According to rSCAN, TiW (space group Pm-3m, No. 221) (remark: doubtful: it includes the strain energy of another functional's geometry) has an energy relative to the R3 structure of 42.44 meV/atom. According to LDA, Ag3SBr (space group Fmm2) has an energy relative to the R3 structure of 21.00 meV/atom.